At the r²SCAN level, TaVN3 (Cmcm) shows a formation energy from the elements of -1.08 eV atom⁻¹.
According to r²SCAN, NaAu2Sn (P63/mmc) has a formation energy from the elements of -0.26 eV atom⁻¹.
At the r2SCAN+U level, CoMnO₂ (Pmn2₁) shows a formation energy from the elements of -1.56 eV atom⁻¹.
According to r²SCAN, Ti₂AlGe₂ (Pmmn) has a formation energy from the elements of -0.52 eV atom⁻¹.
At the r²SCAN level, Lu₂YH₄ (R3̄m) shows a formation energy from the elements of -0.62 eV atom⁻¹.
At the HSE06 level, LuMgV2O6 (P1) shows a formation energy from the elements of -2.92 eV atom⁻¹.
According to r²SCAN, CuScS₂ (R3m) has a formation energy from the elements of -1.44 eV atom⁻¹.
At the r²SCAN level, HfMoSi (Pnma) shows a formation energy from the elements of -0.74 eV atom⁻¹.
According to r²SCAN, Ti2VC3 (I4/mmm) has a formation energy from the elements of -0.82 eV atom⁻¹.
According to r2SCAN+rVV10, TcCl₄ (technetium(IV) chloride) (I4/mmm) has a formation energy from the elements of -0.79 eV atom⁻¹.
According to r²SCAN, NaBaFe₂O₆ (P1) has a formation energy from the elements of -1.75 eV atom⁻¹.
At the r²SCAN level, SrLa2Se4 (I-42d) shows a formation energy from the elements of -2.36 eV atom⁻¹.